First-principles data

formula	case	functional	remark	result
clean α-Al2O3(0001)	Si atom (bonded to 2 H and 2 N, and to O of the surface) of intact adsorbed SiH2(NHtBu)2, coverage 0.73 per nm²	HSE06 ΔSCF on r2SCAN+rVV10 geometries	its lab check passed, but had no case like this; partly dissociated, with a bond stretched by over 18%; a bond of the surface opens	Si 2p3/2 binding energy (referenced to the vacuum level of the adsorbate-free surface, calibrated to one measured line) 106.69 eV
F-terminated Si(100)-(2×1) (one F per dimer atom)	surface Si atom (bonded to F and 2 Si, and to F of the adsorbate; 1.4 Å below the adsorbate-free surface's top heavy atom; one of 2 alike) beside reacted XeF2 (split into Xe (with no bond to the surface) and 2 × F (on Si)), coverage 0.85 per nm²	PBEsol ΔSCF on r2SCAN+rVV10 geometries	its lab check passed, but had no case like this; other products may be lower	Si 2p3/2 binding energy (referenced to the vacuum level of the adsorbate-free surface, calibrated to one measured line) 107.62 eV; XPS chemical shift of Si 2p3/2 from the substrate component 1.98 eV
silanol-terminated SiO2 (α-cristobalite, (101) face) with 4.9 single ≡Si–OH sites per nm²	Si atom (in SiH3; bonded to 3 H, and to O of the surface) of the adsorbed product of the step O-H* + Si2H6 → O-SiH3* + SiH4, coverage 0.61 per nm²	r2SCAN ΔSCF on r2SCAN+rVV10 geometries	its lab check passed, but had no case like this; the product may have lower forms	Si 2p3/2 binding energy (referenced to the vacuum level of the adsorbate-free surface, calibrated to one measured line) 107.40 eV; XPS chemical shift of Si 2p3/2 from the substrate component -1.25 eV; initial-state contribution to the Si 2p3/2 core-level shift relative to the substrate peak -1.32 eV; final-state contribution to the Si 2p3/2 core-level shift relative to the substrate peak 0.07 eV
amorphous InGaZnO4 with 6.9 OH per nm²	Si atom (bonded to 2 H and 2 I, and to O of the surface) of intact adsorbed SiH2I2, coverage 0.86 per nm²	PBEsol ΔSCF on r2SCAN+rVV10 geometries	its lab check passed, but had no case like this; one small patch, and a learned potential made the glass; the surface is metastable, as it has a lower form; at best metastable, as a reacted form is lower	Si 2p3/2 binding energy (referenced to the vacuum level of the adsorbate-free surface, calibrated to one measured line) 106.84 eV
bare Al(111)	Si atom (in C2H6Si; bonded to 2 C, and to 2 Al of the surface) of the adsorbed product of the step SiMe3* → SiMe2* + Me* (earlier: SiMe3(NMe2) dissociates at its bond to NMe2), coverage 0.91 per nm²	r2SCAN ΔSCF on r2SCAN+rVV10 geometries	its lab check passed, but had no case like this; the product may have lower forms	Si 2p3/2 BE (vs. EF, one-point calibration to experiment) 99.10 eV
bare CoSi2(111), ending in a Si-Co-Si trilayer	surface Si atom (bonded to H, 3 Co and 2 Si; level with the adsorbate-free surface's top heavy atom) beside reacted SiH4 (split into SiH3 (on Co) and H (on Co and Si)), coverage 0.91 per nm²	r2SCAN ΔSCF on r2SCAN+rVV10 geometries	its lab check passed, but had no case like this; other products may be lower	Si 2p3/2 BE (vs. EF, one-point calibration to experiment) 99.08 eV; XPS chemical shift of Si 2p3/2 from the substrate component -0.31 eV; initial-state contribution to the Si 2p3/2 core-level shift relative to the substrate peak -0.14 eV; final-state contribution to the Si 2p3/2 core-level shift relative to the substrate peak -0.17 eV
amorphous Si3N4 with areal densities of 4.3 × 10¹⁴ NH2/cm² and 4.3 × 10¹⁴ NH/cm²	surface Si atom (bonded to 4 N; 3.6 Å below the adsorbate-free surface's top heavy atom) beside intact adsorbed RuO4, coverage 0.86 per nm²	r2SCAN ΔSCF on r2SCAN+rVV10 geometries	its lab check passed, but had no case like this; one small patch, and a learned potential made the glass; the surface is metastable, as it has a lower form; a bond of the surface opens	Si 2p3/2 binding energy (referenced to the vacuum level of the adsorbate-free surface, calibrated to one measured line) 105.39 eV; XPS chemical shift of Si 2p3/2 from the substrate component 0.15 eV; initial-state contribution to the Si 2p3/2 core-level shift relative to the substrate peak 0.24 eV; final-state contribution to the Si 2p3/2 core-level shift relative to the substrate peak -0.09 eV
(100)-oriented Si0.5Ge0.5 with a bare surface (tilted dimers, p(2×2) superstructure)	surface Si atom (bonded to Si and 3 Ge; 1.6 Å below the surface's top heavy atom)	PBEsol ΔSCF on r2SCAN+rVV10 geometries	one random arrangement of the alloy	Si 2p3/2 binding energy (referenced to the vacuum level, calibrated to one measured line) 104.26 eV; XPS chemical shift of Si 2p3/2 from the substrate component -0.03 eV
NiSi(010) (clean surface, Pnma indexing, b = shortest axis)	surface Si atom (bonded to 4 Ni and Si, and to C of the adsorbate; 0.1 Å below the adsorbate-free surface's top heavy atom) beside intact adsorbed W(CO)6, coverage 0.89 per nm²	PBEsol ΔSCF on r2SCAN+rVV10 geometries	its lab check passed, but had no case like this; the thin slab distorts; the surface is metastable, as it has a lower form; a bond of the surface opens	Si 2p3/2 BE (vs. EF, one-point calibration to experiment) 99.56 eV; XPS chemical shift of Si 2p3/2 from the substrate component -0.20 eV
clean (001) face of TiSi2 in the C54 structure	surface Si atom (bonded to Si and 4 Ti, and to Si of the adsorbate; 0.2 Å above the adsorbate-free surface's top heavy atom) beside reacted SiMe3Cl (split into C3H9Si (on Si and Ti) and Cl (on Ti)), coverage 0.64 per nm²	r2SCAN ΔSCF on r2SCAN+rVV10 geometries	its lab check passed, but had no case like this; the thin slab distorts; the surface is metastable, as it has a lower form; other products may be lower	Si 2p3/2 BE (vs. EF, one-point calibration to experiment) 99.14 eV; XPS chemical shift of Si 2p3/2 from the substrate component 0.16 eV; initial-state contribution to the Si 2p3/2 core-level shift relative to the substrate peak 0.21 eV; final-state contribution to the Si 2p3/2 core-level shift relative to the substrate peak -0.05 eV
bare Mo(110) surface	Si atom (in C3H9Si; bonded to 3 C, and to 3 Mo of the surface) of the adsorbed product of the step SiMe3(NMe2) → SiMe3* + NMe2*, coverage 0.89 per nm²	r2SCAN ΔSCF on r2SCAN+rVV10 geometries	its lab check passed, but had no case like this; the product may have lower forms	Si 2p3/2 BE (vs. EF, one-point calibration to experiment) 99.85 eV
gaseous bis(tert-butylamino)silane (SiH2(NHtBu)2)	Si atom (bonded to 2 H and 2 N), isolated molecule	PBEsol ΔSCF on r2SCAN+rVV10 geometries	-	Si 2p3/2 binding energy (referenced to the vacuum level, calibrated to one measured line) 106.21 eV; silicon 2p3/2 core-electron binding energy shift (ΔCEBE) from Si bonded to 4 H in gaseous SiH4 -0.89 eV
bare Ru(0001) surface	Si atom (bonded to N and 3 C) of intact adsorbed SiMe3(NEt2), coverage 0.99 per nm²	r2SCAN ΔSCF on r2SCAN+rVV10 geometries	its lab check passed, but had no case like this; the hole is probably overscreened in this small cell	Si 2p3/2 BE (vs. EF, one-point calibration to experiment) 101.13 eV
Si-face 4H-SiC(0001) with 1 ML of H in on-top sites	surface Si atom (bonded to 3 C, and to F of the adsorbate; 0.1 Å below the adsorbate-free surface's top heavy atom) beside reacted XeF2 (split into Xe (with no bond to the surface), HF (with H from the slab, with no bond to the surface) and F (on Si)), coverage 1.02 per nm²	r2SCAN ΔSCF on r2SCAN+rVV10 geometries	its lab check passed, but had no case like this; other products may be lower	Si 2p3/2 binding energy (referenced to the vacuum level of the adsorbate-free surface, calibrated to one measured line) 106.45 eV; XPS chemical shift of Si 2p3/2 from the substrate component 0.82 eV; initial-state contribution to the Si 2p3/2 core-level shift relative to the substrate peak 0.42 eV; final-state contribution to the Si 2p3/2 core-level shift relative to the substrate peak 0.40 eV
bare Cu(111) surface	Si atom (bonded to 3 C and Cl) of intact adsorbed SiMe3Cl, coverage 1.14 per nm²	RPBE ΔSCF on r2SCAN+rVV10 geometries	its lab check passed, but had no case like this; the hole is probably overscreened in this small cell	Si 2p3/2 BE (vs. EF, one-point calibration to experiment) 101.42 eV
bare Ir(111) surface	Si atom (bonded to H and 3 Cl, and to Ir of the surface) of intact adsorbed SiHCl3, coverage 0.98 per nm²	PBEsol ΔSCF on r2SCAN+rVV10 geometries	its lab check passed, but had no case like this; partly dissociated, with a bond stretched by over 18%; at best metastable, as a reacted form is lower	Si 2p3/2 BE (vs. EF, one-point calibration to experiment) 100.93 eV